compound, symmetry, case, theory, workfunction [eV]
MnAlSi, P4/nmm, "(001) surface, 17.1 Å film", DFT-PBEsol, 4.66